Computed values

With DFT (LDA), we obtain for a neutral Se-on-Pd antisite (site 2 of 3) in Pd3AgSe6 (R3) (40-atom cell) an electronic DOS in a window of about ±0.4 eV centered on the Fermi energy of 0.495 states/eV per atom.
With PET-OMAD-S (machine-learned potential), we obtain for In4AgAu7Bi2Sb2 (Cm) a G_VRH of 12.34 GPa, a polycrystalline Young's modulus (Hill) of 35.30 GPa, a highest Gamma-point phonon wavenumber of the calculated cell of 145.5 1/cm, a Poisson's ratio νH in the Hill approximation of 0.430, a polycrystalline longitudinal sound velocity of 2.841 km/s and a polycrystalline transverse sound velocity of 0.994 km/s.
With EAM (force field), we obtain for trigonal Pt-Ni-Cu compound PtNi₂Cu₃ (No. 156) a G_VRH of 53.43 GPa, a polycrystalline Young's modulus (Hill) of 142.9 GPa, a second-order elastic constant C11 of 235.3 GPa, a second-order elastic constant C12 of 112.0 GPa, a second-order elastic constant C13 of 91.37 GPa and a second-order elastic constant C33 of 258.7 GPa.
With HISS, we obtain for a (112̄0) slab of hexagonal Zr-Au-In compound ZrAuIn (No. 186) (9.1 Å thick layer) an electronic DOS in a window of about ±0.2 eV centered on the Fermi energy of 0.514 states/eV per atom.
With DFT (r2SCAN), we obtain for a neutral cesium-site vacancy (VCs) (site 2 of 2) in tetragonal Cs₂BrClF₂ (No. 107) (30-atom simulation cell) a total magnetization of the cell of 1 μ_B and a maximum local spin moment of 0.068 μ_B.
With DFT (r2SCAN), we obtain for a neutral cadmium-site vacancy (VCd) (site 2 of 4) in monoclinic Cd₄Hg₂Se₅Te (No. 8) (36-atom simulation cell) a mean outward relaxation of the nearest neighbours around the defect of -0.171 angstrom and a largest host-atom relaxation distance of 0.257 angstrom.
With DFT-PBEsol, we obtain for monoclinic indium aluminum phosphide In₂AlP₃ (No. 4) a unit-cell parameter a of 4.050 angstrom, a unit-cell edge length b of 6.634 angstrom and a lattice parameter c of 10.73 angstrom.
With rVV10, we obtain for tin incorporated on the bismuth sublattice (SnBi) (site 3 of 4) in triclinic Bi₄Sb₂S₂Te₇ (No. 1) (1 in every 8 substituted) a unit-cell parameter a of 4.338 angstrom, a unit-cell edge length b of 11.31 angstrom, a lattice parameter c of 11.55 angstrom, an average distance from the impurity site to the 6 nearest atoms of 3.039 angstrom and an atomic volume change ΔΩ/Ω0 of -0.680 %.
Calculations on tetragonal strontium platinum aluminum germanide Sr₂Pt₄AlGe₃ (No. 115) with hybrid DFT (HSE06) yield an electronic DOS in a window of about ±0.4 eV centered on the Fermi energy of 0.432 states/eV per atom.
With HISS, we obtain for Al substituting for Pt in PtAu2Cu4 (I4/mmm) (1 in 4) an electronic DOS in a window of about ±0.4 eV centered on the Fermi energy of 0.221 states/eV per atom.
With r2SCAN+D3(BJ), we obtain for a neutral V-on-Ca antisite in Ca2VO3 (Immm) (36-atom cell, from the pure elements) a formation energy E_f of 2.33 eV.
Calculations on hexagonal Y-Ni-Sn compound YNiSn (No. 189) with PET-OMat-S (machine-learned potential) (remark: without LO-TO splitting) yield a highest optical phonon frequency at Γ of 202 1/cm.